| Compound | Space group | Method | Mean bond length between the P site and its 12 nearest neighbours [Å] |
|---|---|---|---|
| palladium zinc phosphide (Pd8Zn2P) | C2/m, #12 | DFT-r2SCAN | 2.749 |